Computed values

[r²SCAN] Zr2TiPt3GeSi2 (#44), +0.75% [010]/[001] shear strain: static k value = 20.2
[HSE06] Ti4MoWC4 (Pm), +0.75% biaxial strain in the (001) plane: theoretical band gap = 0.00 eV
[PBEsol] Ag2SnSe3 (#44): average DOS within approximately ±0.2 eV of the Fermi level = 0.122 states/eV per atom, Voigt–Reuss–Hill shear modulus = 12.44 GPa, Hill-averaged Young's modulus = 34.62 GPa, VRH Poisson's ratio = 0.392, speed of sound (longitudinal, polycrystalline) = 3.450 km/s, S-wave velocity of the polycrystalline material = 1.455 km/s
[SevenNet-l3i5 (machine-learned potential)] full-Heusler MnCo2Sb: frequency of the lowest Γ-point optical mode (negative values denote imaginary frequencies) = 110.1 cm⁻¹
[HSE06] Li4CuNI2 (#71): frequency of the lowest Γ-point optical mode (negative values denote imaginary frequencies) = 55.09 cm⁻¹
[SevenNet-l3i5 (machine-learned potential)] LuRu2 (#227): frequency of the lowest Γ-point optical mode (negative values denote imaginary frequencies) = 78.38 cm⁻¹
[PBEsol+D3(BJ)] BaMg3O4 (#65) (remark: without LO-TO splitting): highest Γ-point phonon frequency = 590 cm⁻¹
[r²SCAN] Pb3Sn3Se2Te4 (C2/m), -3% biaxial strain in the (010) plane: cell volume per atom = 30.6 Å^3/atom
[r²SCAN] AgInGa4S4Se4 (#111), +1.5% [110]/[001] shear strain (remark: without LO-TO splitting): highest Γ-point phonon frequency = 349 cm⁻¹
[optB86b-vdW] fcc copper: average DOS within approximately ±0.2 eV of the Fermi level = 0.297 states/eV per atom, average band velocity magnitude at EF = 11.05 10⁵ m/s, directionally averaged bare plasma frequency = 9.078 eV, direction-averaged ρλ = 6.644 10⁻¹⁶ Ω m² [experiment: plasma energy = 9.3 eV (optical constants)]
[MS2] FeTe (Fm-3m) (remark: not the ground state): net spin moment = 1.43 Bohr magnetons per atom
[DD-PBE0] bismuth selenobromide (#11): theoretical band gap = 1.86 eV [experiment: BiSeBr (Pnma): optical gap = 1.54 eV (light polarised E perpendicular to c)]
[PBEsol] PbZnS2 (#166): E_f = -0.51 eV per atom
[BEEF-vdW] MgZr4Zn (P4/mmm): E_f = -0.08 eV per atom
[HSE06] CuAlTe2 (I-42d), +3% biaxial strain in the (100) plane (remark: without LO-TO splitting): highest Γ-point phonon frequency = 318 cm⁻¹
[PBEsol] BaSiP2O8 (#12), ε_[010] = -2%, uniaxial: strain energy per atom = 3.886 meV/atom, longitudinal stress in uniaxial tension (+) or compression (−) = -5.000 GPa